DFT results

Calculations on neutral C in an interstitial position (C$_{i}$) in InRu$_3$Zr$_2$ (P4/mmm) (pure-element reservoirs, 24-atom supercell) with r2SCAN+D3(BJ)-ATM yield a formation energy of 0.9 eV.

Calculations on neutral O in an interstitial position (O$_{i}$) in Hf$_2$Se$_3$Te (C2/m) (pure-element reservoirs, 24-atom supercell) with rVV10 yield a formation energy of -1.9 eV.

Calculations on a neutral Se vacancy (site 1 of 9) in Ta2Sn3SSe9 (P1) (30-atom cell, from the pure elements) with PET-MAD-S 1.6+D3(BJ) (machine-learned potential) yield a formation energy of 2.2 eV.

Calculations on a neutral B interstitial in Zr3TiMoC5 (Cm) (30-atom cell, from the pure elements) with MS-PBEl (remark: doubtful: it includes the strain energy of another functional's geometry) yield a formation energy of 1.4 eV.

With HSE, we obtain for a neutral In vacancy defect (VIn) (site 5 of 7) in AlAs$_8$In$_7$ (R3m) (pure-element reservoirs, 48-atom supercell) (remark: doubtful: it includes the strain energy of another functional's geometry) a formation energy of 4.3 eV.

Calculations on a neutral Pd vacancy defect (VPd) (next to 2 Al, 6 Pd and 4 Sc) in AlPd$_5$Sc$_2$ (Pbam) (pure-element reservoirs, 32-atom supercell) with r²SCAN yield a formation energy of 1.7 eV.

With r²SCAN, we obtain for a neutral F vacancy defect (VF) in BiFO$_2$Pb (P2$_1$/m) (pure-element reservoirs, 30-atom supercell) a formation energy of 4.9 eV.

Calculations on a neutral Sn vacancy defect (VSn) in Ga$_3$NiSn$_2$Y$_3$ (P31m) (pure-element reservoirs, 27-atom supercell) with PET-OMAD-S (machine-learned potential) yield a formation energy of 1.6 eV.

With GGA-PBEsol, we obtain for a neutral O vacancy defect (VO) in AtCsMnO$_6$ (P312) (pure-element reservoirs, 27-atom supercell) a formation energy of -0.1 eV.

Calculations on the neutral S self-interstitial (S$_{i}$) in AsS$_2$Sc$_3$ (Immm) (pure-element reservoirs, 30-atom supercell) with r2SCAN+rVV10 yield a formation energy of 2.5 eV.

Calculations on a neutral Br vacancy (6-fold site) in K4GaBr5 (I4) (30-atom cell, from the pure elements) with r²SCAN yield a formation energy of 4.0 eV.

Calculations on a neutral Nb vacancy defect (VNb) in K$_3$Nb$_2$O$_9$Ti (P$\bar{3}$m1) (pure-element reservoirs, 30-atom supercell) with MACE-MPA-0 (machine-learned potential) yield a formation energy of 14.9 eV.

With BEEF-vdW, we obtain for a neutral Si vacancy defect (VSi) (site 2 of 2) in Ge$_3$Si$_2$Sn (P6$_3$mc) (pure-element reservoirs, 36-atom supercell) (remark: doubtful: it includes the strain energy of another functional's geometry) a formation energy of -0.1 eV.

Calculations on a neutral Al vacancy in LaNi2Al3 (P6/mmm) (36-atom cell, from the pure elements) with HSE (remark: doubtful: it includes the strain energy of another functional's geometry) yield a formation energy of 2.4 eV.

With MACE-MPA-0+D3(BJ) (machine-learned potential), we obtain for a neutral Co vacancy defect (VCo) (7-fold site) in Co$_5$Nb$_4$Sb$_5$ (I$\bar{4}$) (pure-element reservoirs, 28-atom supercell) a formation energy of 1.5 eV.

Calculations on a neutral vanadium vacancy defect (Va$_{V}$) in C$_6$NbTa$_4$V (P$\bar{3}$m1) (pure-element reservoirs, 48-atom supercell) with r²SCAN (remark: doubtful) yield a formation energy of 4.4 eV.